When Mg and Hf co-doped wurtzite AlN (16.7% and 16.7% of cation sites, respectively) ((0001) film, in-plane biaxial strain +3%, a single quasi-random Al₃₂Mg₈Hf₈N₄₈ configuration) is calculated with r2SCAN+rVV10 (remark: not checked against measurements), the ε⊥^S (static, E ⊥ c) is 9.37 and the static relative permittivity εr along c at constant strain is 14.50.